## interstitial H near the interface of SiO2 on Si0.75Ge0.25(001) strained to Si, within amorphous SiO2, 5.6 Å off interface 1, attached to 1 O in charge state q = +1, to 1 Si in charge state q = -1
DFT-r2SCAN results
remark: one site in one model; one charge is only metastable; the same calculation in HSE06 missed its lab check
transition level above valence band of Si0.75Ge0.25 (+1/0): 0.95 eV

## a Si dangling bond (backed by two Ge and one O) with added O near the interface of HfO2/SiO2 on Si0.75Ge0.25(001) strained to Si, 0.4 Å into the Si0.75Ge0.25 from interface 4, the lower (001) face of Si0.75Ge0.25 against SiO2
HISS results
remark: one site in one model; one charge is only metastable; a lower structure may be missing; the same calculation in HSE06 missed its lab check
transition level above valence band of Si0.75Ge0.25 (+1/0): -0.06 eV